formula; system; functional; remark; result
pristine (010) facet of Pnma NiSi (smallest lattice constant b); "surface Ni atom (bonded to 4 Si, and to 2 C of the adsorbate; 0.2 Å above the adsorbate-free surface's top heavy atom) beside reacted MgCp2 (split into C5H5Mg (on Ni) and C5H5 (on Ni and Si)), coverage 0.89 per nm²"; PBEsol ΔSCF on r²SCAN+rVV10 geometries; "its lab check passed, but had no case like this; the thin slab distorts; the surface is metastable, as it has a lower form; its calibration, in a metal, may not carry over; other products may be lower"; Ni 2p3/2 binding energy (referenced to the Fermi level, calibrated to one measured line) 853.07 eV
bare NiAl(110); "surface Ni atom (bonded to 6 Al and 4 Ni, and to Al of the adsorbate; 0.2 Å below the adsorbate-free surface's top heavy atom) beside intact adsorbed Al(NMe2)3, coverage 1.08 per nm²"; r²SCAN ΔSCF on r²SCAN+rVV10 geometries; its lab check passed, but had no case like this; "Ni 2p3/2 binding energy (referenced to the Fermi level, calibrated to one measured line) 853.11 eV; Ni 2p3/2 binding energy shift relative to the substrate peak 0.24 eV; initial-state component of the Ni 2p3/2 binding energy shift with respect to the substrate line 0.18 eV; final-state contribution to the Ni 2p3/2 core-level shift relative to the substrate peak 0.06 eV"